DFT results

step in which adsorbed CHCCHCCH and adsorbed O react to give adsorbed CHCCHCC and adsorbed OH on Ru(0001) by RPBE//rev-vdW-DF2 (remark: not checked against measurements) -> ΔE_rxn (species adsorbed separately) 0.78 eV
clean Mo(110) surface, reaction [C5H7O2]* + Mo(MeCp)(CO)2(NO) → [C5H7O2]Mo(MeCp)(CO)(NO)* + CO (Mo(MeCp)(CO)2(NO) = dicarbonyl(methylcyclopentadienyl)(nitrosyl)molybdenum) at a full inhibitor layer of acetylacetone (enol) (bound by Hacac → C5H7O2* + ½ H2; 3.3 per nm²), 1.54 nm² surface unit cell by rev-vdW-DF2//r2SCAN+rVV10 (remark: not checked against measurements) -> reaction energy with the products still adsorbed, referenced to the separated reactants 1.76 eV, ΔEr for non-interacting reactants going to non-interacting products 1.77 eV
otherwise H-covered Si(001)-2×1, reaction GeH3* + H* → GeH2* + H2(g) (elimination from an adsorbed fragment; the group's H leaves with the other site's H) at neighbouring atoms of two dimers in one row (Ge-GeH3 and Ge-H), 2.36 nm² cell by HSE06-D3(BJ)//r2SCAN+rVV10 (remark: not checked against measurements) -> ΔE_rxn (separated products) 0.94 eV, surface reaction energy excluding product desorption 0.91 eV, energy of desorption of the gaseous product 0.03 eV
step in which adsorbed CH2CCH and adsorbed O react to give adsorbed CH2CC and adsorbed OH on Ir(211) by r2SCAN+rVV10//rev-vdW-DF2 (remark: not checked against measurements) -> ΔE_rxn (species adsorbed separately) -0.15 eV
SiFI(ads) → SiF(ads) + I(ads) on Si-terminated NbSi2(10-12) by optB88-vdW//rev-vdW-DF2 (remark: not checked against measurements) -> ΔE_rxn (species adsorbed separately) -0.87 eV
Si(100)-(2×1), with one H on each dimer atom, etch step (*Si)2Si(OH)2 + H2O2(g) → (*Si)Si(OH)3 + *Si(OH) (H2O2 breaking the Si-Si back bond; once the site has reacted with 1 H2O), 1.18 nm² cell by HSE06-D3(BJ)//r2SCAN+rVV10 (remark: not checked against measurements) -> ΔE from the separated reactants to the product -4.73 eV
decomposition of adsorbed Mo((CH3)3CN)(NH) to adsorbed Mo(NH) and (CH3)3CN on the (001) surface of β-Mo2N terminated by molybdenum and nitrogen by rev-vdW-DF2 (remark: this method puts whole depositions too far uphill; the program warned about an electronic state) -> ΔE_rxn (species adsorbed separately) 1.14 eV
methyl-terminated amorphous SiO2 with residual OH (2.8 Si-CH3 and 1.4 OH per nm²), a model of SiOCH, reaction O-H* + Ru(PhEt)(Et-chd) → O-Ru(PhEt)(Et-chd·H)* (Ru(PhEt)(Et-chd) = (1-ethyl-1,4-cyclohexadiene)(ethylbenzene)ruthenium), 1.45 nm² surface unit cell by ωB97M-V//r2SCAN+rVV10 (remark: not checked against measurements; one patch of a glass that a learned potential made; the slab may have a lower form) -> reaction energy with the products still adsorbed, referenced to the separated reactants -0.66 eV
the reaction MoO(OH)Br2* + H* → MoOBr2* + H2O* on Si-terminated tetragonal MoSi2(112) by rev-vdW-DF2 (remark: this method puts whole depositions too far uphill; the surface itself rearranges) -> ΔE_rxn (species adsorbed separately) 0.76 eV
the reaction CH3CHCH2* → CH2CHCH2* + H* on Co/Si-terminated CoSi2(110) by optB88-vdW//rev-vdW-DF2 (remark: not checked against measurements) -> ΔE_rxn (species adsorbed separately) 0.59 eV
the reaction Ta(CH3)2NCl2* → Ta(CH3)NCl2* + CH3* on N-terminated ε-TaN(10-11) by rev-vdW-DF2 (remark: this method puts whole depositions too far uphill) -> ΔE_rxn (species adsorbed separately) -1.00 eV
SiH2I2* dissociation to SiH2I* + I* over the Ru/Si-terminated CsCl-type RuSi(110) slab by rev-vdW-DF2 (remark: not checked against measurements) -> ΔE_rxn (species adsorbed separately) -0.68 eV
the reaction CoH(PF3)3* → CoH(PF3)2* + PF3* on Co/Si-terminated CoSi(100) by optB88-vdW//rev-vdW-DF2 (remark: this method puts whole depositions too far uphill) -> ΔE_rxn (species adsorbed separately) -1.24 eV
Nb(110) with 7.3 F per nm² on its terrace, etch step *NbF4 + *F → NbF5(g) (the Nb is an adatom, and takes F from the terrace), 1.23 nm² cell by rev-vdW-DF2//r2SCAN+rVV10 (remark: not checked against measurements) -> reaction energy including product desorption 3.08 eV, reaction energy excluding product desorption 0.68 eV, ΔE_des of the gaseous product 2.41 eV, ΔE_reaction (product adsorbed, most stable form found) 0.55 eV, product desorption energy, starting from its lowest-energy adsorption mode found 2.53 eV
CHNH2* → CHNH* + H* on Si-terminated HfSi(210) (b < c < a) by rev-vdW-DF2 (remark: not checked against measurements) -> ΔE_rxn (species adsorbed separately) 0.22 eV
reaction Al(CH3CH(CH2)CH3)2(N(CH3)2)* → Al(CH3CH(CH2)CH3)2* + N(CH3)2* on Al-terminated Al3Ti(110) by RPBE//rev-vdW-DF2 (remark: this method puts whole depositions too far uphill) -> ΔE_rxn (species adsorbed separately) -0.27 eV
amorphous Al2O3 with 7.2 OH/nm², reaction O-[C4H12NSi]* + MoCp2H2 → O-MoH(C5H5)2* + [C4H12NSi]H (MoCp2H2 = bis(cyclopentadienyl)dihydridomolybdenum) at a full inhibitor layer of bis(dimethylamino)dimethylsilane (bound by SiMe2(NMe2)2 + H* → SiC4H12N* + C2H7N; 1.8 per nm²), 1.11 nm² surface unit cell by HSE06-D3(BJ)//r2SCAN+rVV10 (remark: not checked against measurements; one patch of a glass that a learned potential made; the separated products may be too high; the slab has a lower form) -> ΔEr for non-interacting reactants going to non-interacting products 2.14 eV
reaction Rh(cyclo[CH2CHCHCHCHCH])(EtCp)* → Rh(EtCp)* + cyclo[CH2CHCHCHCHCH]* on Rh(211) by rev-vdW-DF2 (remark: this method puts whole depositions too far uphill; a bond is so stretched that an adsorbate may be little more than its pieces) -> ΔE_rxn (species adsorbed separately) -0.42 eV
CNH2* → CNH* + H* on Al/Sc-terminated Al3Sc(111) by RPBE//rev-vdW-DF2 (remark: not checked against measurements) -> ΔE_rxn (species adsorbed separately) 0.19 eV
reaction Si3H8* + I* → SiH3SiH2SiH2* + HI* on Sc/Si-terminated ScSi(010) (axes c < a < b) by optB88-vdW//rev-vdW-DF2 (remark: not checked against measurements; the program warned about an electronic state) -> ΔE_rxn (species adsorbed separately) 2.14 eV
SiHI2* → SiHI* + I* on Si-terminated TiSi(210) (b < c < a) by RPBE//rev-vdW-DF2 (remark: not checked against measurements; a bond is so stretched that an adsorbate may be little more than its pieces) -> ΔE_rxn (species adsorbed separately) 0.01 eV
reaction Al(CH3CH(CH2)CH3)(dmap)* → Al(CH3CH(CH2)CH3)* + dmap* on Al-terminated θ-CuAl2(001), dmap: 1-dimethylamino-2-propoxide by optB88-vdW//rev-vdW-DF2 (remark: this method puts whole depositions too far uphill) -> ΔE_rxn (species adsorbed separately) 0.38 eV
amorphous HfO2 with 6.7 OH/nm², reaction O-H* + MoCl5 → O-MoCl4* + HCl at a full inhibitor layer of (dimethylamino)trimethylsilane (bound by SiMe3(NMe2) + H* → SiC3H9* + C2H7N; 2.5 per nm²), less one molecule per cell,, 1.19 nm² surface unit cell by optB88-vdW//r2SCAN+rVV10 (remark: not checked against measurements; one patch of a glass that a learned potential made) -> ΔEr for non-interacting reactants going to non-interacting products -1.44 eV
hydroxylated wurtzite ZnO(0001), with 5.6 bridging OH per nm², reaction O-H* + SiH3(NiPr2) → O-SiH3* + HNiPr2 (first ligand exchange), 1.08 nm² cell by HSE06-D3(BJ)//r2SCAN+rVV10 (remark: not checked against measurements; the polar slab has an unscreened field) -> energy change on going from the separated reactants to the separated products -0.13 eV, reaction energy ΔE, separated reactants → separated products, at the most favorable site found -1.03 eV, reaction energy from separated reactants to adsorbed products, before desorption -1.30 eV, energy of desorption of the gaseous product 1.16 eV